DFT results

Calculations on a neutral Au-on-Sc antisite in ScVAu4 (P4/mmm) (24-atom cell) with r2SCAN meta-GGA yield a mean outward shift of the defect site's first shell of neighbours of 0.024 Å and a largest shift of a host atom of 0.025 Å. With DFT (PBEsol), we obtain for the (100) surface plane of MgAg<sub>2</sub>GeS<sub>4</sub> (I-4) (film 8.5 angstroms in thickness) an ionization energy of 6.04 eV. With r2SCAN meta-GGA, we obtain for V<sub>La</sub> (q = 0) in La<sub>2</sub>Pd<sub>4</sub>Sb<sub>3</sub>As (P-4m2) (30-atom supercell) a mean outward shift of the defect site's first shell of neighbours of 0.008 Å and a largest shift of a host atom of 0.129 Å. Calculations on Cl<sub>S</sub> in Cu<sub>2</sub>ZnSnSSe<sub>3</sub> (P1) (substitution level 1/4) with HSE06 hybrid DFT (remark: doubtful: it includes the strain energy of another functional's geometry) yield a substitution energy of 0.66 eV. Calculations on Cu<sub>Ir</sub> in TaIrNiZn (I-4m2) (substitution level 1/8) with MACE-MPA-0 (machine-learned potential) yield a substitution energy of 1.59 eV. With r2SCAN+rVV10, we obtain for Mo<sub>Ni</sub> in trirutile-type NiTa<sub>2</sub>O<sub>6</sub> (substitution level 1/4) a substitution energy of 0.28 eV. With DFT (PBEsol), we obtain for YFe<sub>2</sub>GeP (I4mm) a volume of 14.5 Å³/atom. With r2SCAN meta-GGA, we obtain for the (100) surface plane of GdAu<sub>2</sub>Si<sub>2</sub> (I4/mmm) (film 4.2 angstroms in thickness) a work function of 4.33 eV. With AM05, we obtain for the point defect Y_La in Ba2LaRuO6 (R-3, No. 148) (1 in 4) (remark: not the ground state; doubtful: the moment doesn't fit the electron count, so bands are partly filled on this k-mesh) a net spin moment of the cell of 8.41 μB and a largest spin moment on one atom of 1.735 μB. Calculations on the (11-20) surface plane of Hf<sub>4</sub>SbAs<sub>2</sub>P (P-6m2) (film 9.4 angstroms in thickness) with r2SCAN meta-GGA yield a density of states within about 0.2 eV of the Fermi level of 0.512 states/eV per atom. Calculations on the (11-20) surface of Cu3Al4 (R3m) (6.8 Å film) with DFT-LDA yield a theoretical band gap of 0.00 eV. With r2SCAN meta-GGA, we obtain for hexagonal Pd<sub>2</sub>Ge an energy of formation of -0.53 eV/atom. Calculations on the (001) surface of CsRb4Br5 (Immm) (12.2 Å film) with SCAN+rVV10 yield an ionization energy of 5.63 eV. Calculations on the (110) surface plane of half-Heusler ZrRuSb (film 19.9 angstroms in thickness) with DFT (PBEsol) yield a surface energy of 1.55 J/m2. With MVS, we obtain for V<sub>F</sub> (q = 0) (next to 1 In and 1 Ni) in Ag<sub>2</sub>InNiF<sub>8</sub> (P2/m) (24-atom supercell) a density of states within about 0.4 eV of the Fermi level of 0.449 states/eV per atom, a spin polarisation near the Fermi level of -21.12 %, a net spin moment of the cell of 4.018 μB and a largest spin moment on one atom of 1.801 μB. With r2SCAN meta-GGA, we obtain for Ru<sub>Ir</sub> (site 2 of 3) in Sc<sub>3</sub>Ir<sub>2</sub>Ni (P-3m1) (substitution level 1/12) a substitution energy of 0.72 eV. Calculations on Al<sub>Zn</sub> in BaMgZn<sub>2</sub>Ga<sub>2</sub> (P-3m1) (substitution level 1/18) with r2SCAN meta-GGA yield a substitution energy of 0.12 eV. Calculations on Sb<sub>Nb</sub> (site 3 of 4) in Ta<sub>3</sub>Nb<sub>4</sub>CN<sub>6</sub> (I4mm) (Sb doping level: 25%) with r2SCAN+SOC yield a density of states within about 0.4 eV of the Fermi level of 0.425 states/eV per atom. Calculations on the (110) surface plane of TiIr<sub>8</sub> (I4/mmm) (film 5.7 angstroms in thickness) with r2SCAN meta-GGA yield a density of states within about 0.2 eV of the Fermi level of 1.186 states/eV per atom. Calculations on O<sub>N</sub> in CaPdBN (P4/nmm) (substitution level 1/8) with DFT (PBEsol) yield a theoretical gap between filled and empty levels of 0.000 eV. Calculations on Co<sub>Cr</sub> in Z phase (NbCrN) (substitution level 1/8) with r2SCAN+rVV10 (remark: doubtful) yield a density of states within about 0.4 eV of the Fermi level of 0.400 states/eV per atom, a spin polarisation near the Fermi level of 1.63 %, a net spin moment of the cell of 3.494 μB and a largest spin moment on one atom of 1.712 μB. With r2SCAN50, we obtain for S<sub>Se</sub> (q = 0) (6-fold site) in Cu<sub>2</sub>HfSSe<sub>2</sub> (P-1) (24-atom supercell) a theoretical widest gap near the Fermi level of 3.833 eV and a theoretical gap between filled and empty levels of 3.833 eV. With DFT (PBEsol), we obtain for Sr<sub>Sn</sub> (q = 0) in Sr<sub>6</sub>Sn<sub>2</sub>O (P2<sub>1</sub>/c) (36-atom supercell) a mean outward shift of the defect site's first shell of neighbours of 0.154 Å and a largest shift of a host atom of 0.431 Å. Calculations on Ti4GeSi (P4/mcc) with MACE-MPA-0 (machine-learned potential) (remark: without LO-TO splitting) yield a top optical phonon of 314 cm-1.